At the r2SCAN+rVV10 level, the band of the O-H stretch of hydrogen-bonded OH bonded to Si (one mode per cell) at the reacting site after the step O-H* + O-HfI3* → (O)2HfI2* + HI (earlier: HfI4 binds at O-H and loses I as HI) on a-SiO2 with 4.1 surface OH sites per nm² (cell covering 1.5 square nanometres) (remark: such values missed their lab check in r2SCAN+rVV10; one small patch, and a learned potential made the glass; the product may have lower forms) shows a harmonic wavenumber of 3566 cm-1 and a ν̃_harm with H replaced by ²H of 2601 cm-1.